{"formula": "BaPbZr2O6", "sg": "Pmm2, orthorhombic", "case": "+1.5% (001) biaxial strain", "xc": "DFT (LDA)", "elastic strain energy [meV atom⁻¹]": 5.612, "mean in-plane stress σ∥ (positive = tensile) [GPa]": 4.336}
{"formula": "In2Ga3AlN6", "sg": "Cm, monoclinic", "case": "under biaxial strain of +3% in the (001) plane, other dimensions fixed", "xc": "GFN1-xTB (tight binding)", "elastic strain energy [meV atom⁻¹]": 15.40, "mean in-plane stress σ∥ (positive = tensile) [GPa]": 5.414}
{"formula": "WS2 (tungsten disulfide)", "sg": "P6_3/mmc, hexagonal", "case": "uniaxial strain ε = -1% along [11-20]", "xc": "PET-OMAD-S+D3(BJ) (machine-learned potential)", "elastic strain energy [meV atom⁻¹]": 1.305, "axial stress under uniaxial loading (tensile positive) [GPa]": -2.528}
{"formula": "V2O5 (vanadium(V) oxide)", "case": "2D sheet, biaxially strained in plane by -0.75%", "xc": "PET-OMAD-S (machine-learned potential)", "elastic strain energy [meV atom⁻¹]": 0.960, "average in-plane stress σ2D (+ tensile, − compressive) [N/m]": -1.274}
{"formula": "Mo2ReS5Se", "case": "2D sheet, uniaxial ε = +2% along the shortest lattice translation", "xc": "PET-MAD-S 1.6 (machine-learned potential)", "elastic strain energy [meV atom⁻¹]": 4.050, "uniaxial stress (tension positive) [N/m]": 2.068}
{"formula": "alpha-quartz SiO2", "sg": "P3121", "case": "-2% uniaxial strain along [0001]", "xc": "DFT-PBE", "elastic strain energy [meV atom⁻¹]": 1.723, "axial stress under uniaxial loading (tensile positive) [GPa]": -2.125}
{"formula": "InGa2AlO6", "sg": "R3", "case": "-1.5% biaxial strain in the (0001) plane", "xc": "MACE-MPA-0+D3(BJ) (machine-learned potential)", "elastic strain energy [meV atom⁻¹]": 6.201, "mean in-plane stress σ∥ (positive = tensile) [GPa]": -6.658}
{"formula": "tetragonal perovskite SZO", "case": "uniaxial strain ε = -3% along [110]", "xc": "DFT-r2SCAN", "elastic strain energy [meV atom⁻¹]": 10.36, "axial stress under uniaxial loading (tensile positive) [GPa]": -8.081}
{"formula": "Si2GeSn", "sg": "Cm", "case": "+0.5% biaxial strain in the (001) plane", "xc": "SevenNet-0 (machine-learned potential)", "elastic strain energy [meV atom⁻¹]": 0.371, "mean in-plane stress σ∥ (positive = tensile) [GPa]": 0.473}
{"formula": "Ba2TiSnO6", "sg": "P4/mmm, tetragonal", "case": "uniaxial strain ε = +2.4% along [001]", "xc": "rigid-ion Morse (force field)", "elastic strain energy [meV atom⁻¹]": 3.930, "axial stress under uniaxial loading (tensile positive) [GPa]": 3.815}
{"formula": "cubic SrTiO3", "sg": "Pm-3m", "case": "+1.2% uniaxial strain along [110]", "xc": "MACE-MPA-0 (machine-learned potential)", "elastic strain energy [meV atom⁻¹]": 1.460, "axial stress under uniaxial loading (tensile positive) [GPa]": 3.167}
{"formula": "orthorhombic tungsten diphosphide", "case": "+2.4% [100] uniaxial strain, lateral dimensions fixed", "xc": "PET-OMAD-S (machine-learned potential)", "elastic strain energy [meV atom⁻¹]": 7.264, "axial stress under uniaxial loading (tensile positive) [GPa]": 6.562}
{"formula": "ordered TaW0.5Mo1.5", "sg": "Amm2, orthorhombic", "case": "sheared by +6.75% between the [001] and [100] axes", "xc": "SevenNet-l3i5 (machine-learned potential)", "elastic strain energy [meV atom⁻¹]": 13.11, "τ [GPa]": 3.840}
{"formula": "ordered W0.75Mo0.25O3", "sg": "R-3, rhombohedral", "case": "-1% (11-20) biaxial strain", "xc": "PET-OMAD-S (machine-learned potential)", "elastic strain energy [meV atom⁻¹]": -1.547, "mean in-plane stress σ∥ (positive = tensile) [GPa]": -1.329}
{"formula": "ordered Sn0.25Si0.25Ge0.5", "sg": "P3m1, trigonal", "case": "-1% (0001) biaxial strain", "xc": "PET-MAD-S 1.6 (machine-learned potential)", "elastic strain energy [meV atom⁻¹]": 2.203, "mean in-plane stress σ∥ (positive = tensile) [GPa]": -1.425}
{"formula": "Bi2TeI", "sg": "R-3m, rhombohedral", "case": "-0.75% (0001) biaxial strain", "xc": "CHGNet 0.3.0+D3(BJ) (machine-learned potential)", "elastic strain energy [meV atom⁻¹]": 0.174, "mean in-plane stress σ∥ (positive = tensile) [GPa]": -0.115}
{"formula": "ZB gallium arsenide", "case": "+3% (001) biaxial strain", "xc": "revPBE", "elastic strain energy [meV atom⁻¹]": 12.65, "mean in-plane stress σ∥ (positive = tensile) [GPa]": 2.699}
{"formula": "BiVO4 (BVO)", "sg": "P4/nbm, tetragonal", "case": "+2.4% [100] uniaxial strain, lateral dimensions fixed", "xc": "DFT-r2SCAN", "elastic strain energy [meV atom⁻¹]": 3.814, "axial stress under uniaxial loading (tensile positive) [GPa]": 3.879}
{"formula": "anatase-type tin dioxide", "case": "uniaxial strain ε = +3% along [001]", "xc": "PET-OMat-S (machine-learned potential)", "elastic strain energy [meV atom⁻¹]": 4.491, "axial stress under uniaxial loading (tensile positive) [GPa]": 3.342}
{"formula": "stannite-type silver zinc tin sulfide", "case": "+1.5% (110) biaxial strain", "xc": "DFT-PBEsol", "elastic strain energy [meV atom⁻¹]": 3.092, "mean in-plane stress σ∥ (positive = tensile) [GPa]": 1.548}
{"formula": "Hg2P3Cl", "sg": "C2/c", "case": "+1.6% uniaxial strain along [100]", "xc": "DFT-PBEsol", "elastic strain energy [meV atom⁻¹]": 0.775, "axial stress under uniaxial loading (tensile positive) [GPa]": 0.734}
{"formula": "Zr3MoN4", "sg": "Cmmm, orthorhombic", "case": "uniaxial strain ε = +0.75% along [010]", "xc": "PET-OMAD-S (machine-learned potential)", "elastic strain energy [meV atom⁻¹]": 1.057, "axial stress under uniaxial loading (tensile positive) [GPa]": 3.834}
{"formula": "NaAg2Br2I", "sg": "P3m1, trigonal", "case": "under biaxial strain of +3% in the (11-20) plane, other dimensions fixed", "xc": "DFT-PBEsol", "elastic strain energy [meV atom⁻¹]": 8.803, "mean in-plane stress σ∥ (positive = tensile) [GPa]": 1.727}
{"formula": "MgSiNSb", "sg": "P3m1, trigonal", "case": "uniaxial strain ε = +2% along [0001]", "xc": "SevenNet-0+D3(BJ) (machine-learned potential)", "remark": "doubtful: it relaxed to a cell whose proportions differ from the given one's by over 8%", "elastic strain energy [meV atom⁻¹]": 2.042, "axial stress under uniaxial loading (tensile positive) [GPa]": 1.757}